cubic HfO₂ (111) with a tetragonal Pr₂O₂Te (101) overlayer
functional: r²SCAN+rVV10
work of separation per unit area: 0.510 J m⁻²
shortest interatomic distance across the interface: 2.54 Å
interface dipole potential step ΔV: -0.187 eV